Computed values

BiCd2Cs2Sb (space group P4mm, no. 99) / TM / density of states within about 0.2 eV of the Fermi energy: 0.088 states/eV per atom
OsReO6, sheet, +3.2% biaxial strain in its plane / PET-OMat-S (machine-learned potential) / strain energy: 32.24 meV atom⁻¹ / average in-plane stress σ2D (+ tensile, − compressive): 8.485 N/m